{"compound": "Ga2SbBi", "space_group": "No. 160", "system": "(11-20) surface, 11.2 Å film", "method": "r²SCAN", "surface formation energy [J m-2]": 0.47}
{"compound": "Ge3C", "space_group": "P-4m2", "system": "neutral C-on-Ge antisite (next to 4 Ge), 32-atom cell, Ge-rich", "method": "GGA-PBE", "formation enthalpy [eV]": -1.46}
{"compound": "TaMoN2", "space_group": "No. 156", "system": "neutral Ta monovacancy (site 1 of 2), 32-atom cell, from the pure elements", "method": "GGA-PBE", "formation enthalpy [eV]": 3.15}
{"compound": "Mn2CoIrSi2", "space_group": "No. 26", "method": "LDA", "electronic DOS in a window of about ±0.4 eV centered on the Fermi energy [states/eV per atom]": 0.871, "spin polarisation of the electronic states near the Fermi level [%]": -7.99, "largest atomic spin magnetic moment [Bohr magnetons]": 2.614, "mixing energy relative to MnCoSi and MnIrSi in the Pnma structure [meV/atom]": 14.39}